According to v2-sregTM, a neutral Sc vacancy (site 2 of 2) in Sc4In3N7 (space group Immm) (28-atom cell) (remark: doubtful: the moment doesn't fit the electron count, so bands are partly filled on this k-mesh) has a net spin magnetic moment per cell of 2.674 Bohr magnetons and a highest spin magnetic moment among all atomic sites of 0.319 Bohr magnetons.

According to r2SCAN, a neutral Mn-on-Li antisite (site 2 of 2) in Li2AgMnCl6 (space group P1) (30-atom cell) has a net spin magnetic moment per cell of 18 Bohr magnetons and a highest spin magnetic moment among all atomic sites of 4.524 Bohr magnetons.

At the r²SCAN+D3(BJ) level, As substituting for Te (As_{Te}) (6-fold site) in Te4O9 (space group R-3) (1 in 8) (remark: doubtful) shows a net spin magnetic moment per cell of 0.999 Bohr magnetons.

At the BEEF-vdW level, neutral N at an interstitial site (N_{i}) in MoMnIr2 (space group P4/mmm) (32-atom cell) (remark: doubtful) shows a net spin magnetic moment per cell of 8.414 Bohr magnetons.

At the r2SCAN level, Sb substituting for Se (Sb_{Se}) in NaSe (sodium diselenide) (space group P6_3/mmc) (1 in 16) shows a net spin magnetic moment per cell of 1 Bohr magnetons and a highest spin magnetic moment among all atomic sites of 0.280 Bohr magnetons.

At the r2SCAN level, a neutral H interstitial in SrCoO6At (space group P312) (27-atom cell) shows a net spin magnetic moment per cell of 1 Bohr magnetons.

According to LDA, Sb substituting for Te (Sb_{Te}) in K2TeS3 (potassium thiotellurite) (space group P2_1/c) (1 in 4) has a net spin magnetic moment per cell of 0.999 Bohr magnetons and a highest spin magnetic moment among all atomic sites of 0.131 Bohr magnetons.

At the PBEsol level, neutral H at an interstitial site (H_{i}) in Ba4MnTaO8 (space group Cmmm) (28-atom cell) shows a net spin magnetic moment per cell of 8.999 Bohr magnetons and a highest spin magnetic moment among all atomic sites of 4.235 Bohr magnetons.

At the PBEsol level, Pb substituting for Ag (Pb_{Ag}) (site 1 of 2) in CoAg (space group P3m1) (1 in 18) (remark: doubtful) shows a net spin magnetic moment per cell of 29.86 Bohr magnetons.

At the r2SCAN level, a neutral Mg vacancy (V_{Mg}) in MgZn2Se3 (space group I-4m2) (30-atom cell) shows a net spin magnetic moment per cell of 1.996 Bohr magnetons and a highest spin magnetic moment among all atomic sites of 0.236 Bohr magnetons.

According to HSE06, N substituting for O (N_{O}) (next to 1 Fe and 1 Mn) in Sr3MnFeO7 (space group I4mm) (1 in 28) (remark: doubtful) has a net spin magnetic moment per cell of 27 Bohr magnetons.

According to r2SCAN, a neutral O vacancy (V_{O}) in SrFeO6I (space group P312) (27-atom cell) (remark: not the ground state; doubtful: two programs disagree under PBEsol) has a net spin magnetic moment per cell of 15 Bohr magnetons and a highest spin magnetic moment among all atomic sites of 4.011 Bohr magnetons.

According to WC, a neutral Ba vacancy (V_{Ba}) (15-fold site) in Ba2YB2O6Cl (space group P2_1/m) (48-atom cell) (remark: doubtful: the moment doesn't fit the electron count, so bands are partly filled on this k-mesh) has a net spin magnetic moment per cell of 1.752 Bohr magnetons and a highest spin magnetic moment among all atomic sites of 0.363 Bohr magnetons.

According to PBEsol, Sb substituting for Te in Rb2TeCl6 (space group I4/m) (1 in 4) has a net spin magnetic moment per cell of 1 Bohr magnetons and a highest spin magnetic moment among all atomic sites of 0.208 Bohr magnetons.

At the r2SCAN level, Ge substituting for Al (site 2 of 2) in defect chalcopyrite CdAl2S4 (space group I-4) (1 in 10) shows a net spin magnetic moment per cell of 0.999 Bohr magnetons and a highest spin magnetic moment among all atomic sites of 0.189 Bohr magnetons.

At the TASK level, neutral antisite Bi on the Se sublattice (Bi_{Se}) (site 2 of 2) in HBiSe2O6 (space group Cmc2_1) (60-atom cell) shows a net spin magnetic moment per cell of 1.006 Bohr magnetons and a highest spin magnetic moment among all atomic sites of 0.194 Bohr magnetons.

At the PBEsol+SOC level, a neutral As vacancy (V_{As}) in AuAsO4 (space group I-4) (48-atom cell) (remark: doubtful: the moment doesn't fit the electron count, so bands are partly filled on this k-mesh) shows a net spin magnetic moment per cell of 4.839 Bohr magnetons, a highest spin magnetic moment among all atomic sites of 0.784 Bohr magnetons and a maximum magnitude of the site-projected orbital moment of 0.011 Bohr magnetons.

At the PBEsol+D3 level, Bi substituting for S (Bi_{S}) (site 2 of 2) in SiS2 (silicon disulfide) (space group P2_1/c) (1 in 24) shows a net spin magnetic moment per cell of 1 Bohr magnetons and a highest spin magnetic moment among all atomic sites of 0.271 Bohr magnetons.

According to r2SCAN, a neutral O vacancy (V_{O}) (site 2 of 4) in Q-phase sodium niobate (40-atom cell) (remark: doubtful) has a net spin magnetic moment per cell of 0.221 Bohr magnetons and a highest spin magnetic moment among all atomic sites of 0.021 Bohr magnetons.

According to r²SCAN+D3(BJ), Mn substituting for Cu (Mn_{Cu}) in CuAsSe2 (space group Pnma) (12.5% Mn) (remark: doubtful: the moment doesn't fit the electron count, so bands are partly filled on this k-mesh) has a net spin magnetic moment per cell of 4.915 Bohr magnetons and a highest spin magnetic moment among all atomic sites of 4.301 Bohr magnetons.

At the PBEsol+SOC level, vanadium substituting for Si in HfSiO4 (hafnium silicate) (space group I4_1/amd) (1 in 8) shows a net spin magnetic moment per cell of 0.999 Bohr magnetons, a highest spin magnetic moment among all atomic sites of 0.864 Bohr magnetons and a maximum magnitude of the site-projected orbital moment of 0.030 Bohr magnetons.

According to DD-r²SCANH, Se substituting for Br (Se_{Br}) in Sn3Br2I4 (space group P-3m1) (12.5% Se) (remark: doubtful) has a net spin magnetic moment per cell of 0.500 Bohr magnetons and a highest spin magnetic moment among all atomic sites of 0.118 Bohr magnetons.

According to HSE06, Nb substituting for Si in SiO2 (space group P6322) (1 in 12) has a net spin magnetic moment per cell of 1 Bohr magnetons and a highest spin magnetic moment among all atomic sites of 0.783 Bohr magnetons.

At the r2SCAN level, W substituting for Re (W_{Re}) in LiBa2ReN4 (space group P2_1/m) (1 in 4) shows a net spin magnetic moment per cell of 1 Bohr magnetons and a highest spin magnetic moment among all atomic sites of 0.485 Bohr magnetons.